Calculated properties

Pb<sub>3</sub>Cd<sub>2</sub>S<sub>5</sub> [R-3m, no. 166] / MACE-MPA-0 (machine-learned potential) / formation energy per atom -0.52 eV atom⁻¹
SrPdP<sub>2</sub>O<sub>6</sub> [R3, no. 146] / MACE-MPA-0 (machine-learned potential) (remark: doubtful: it relaxed to a cell whose proportions differ from the given one's by over 8%) / formation energy per atom -2.04 eV atom⁻¹